First-principles data

AgZnFeF6 [P321]; PBE+U; volume: 13.6 Å³/atom
Al7N2P3As2 [Imm2]; LAK; calculated band gap: 0.89 eV
CsMnCl3 (caesium manganese chloride) [R-3m], +3% uniaxial strain along [1-100], other dimensions held; PET-OMat-S (machine-learned potential) (remark: not the ground state); energy relative to the unstrained cell: 2.350 meV/atom; uniaxial stress, positive in tension: 0.828 GPa
GeS, sheet, +0.5% biaxial strain in its plane; PBE (remark: doubtful: it relaxed to a cell whose proportions differ from the given one's by over 8%); lowest optical phonon at the zone centre (negative if imaginary): 88.07 cm⁻¹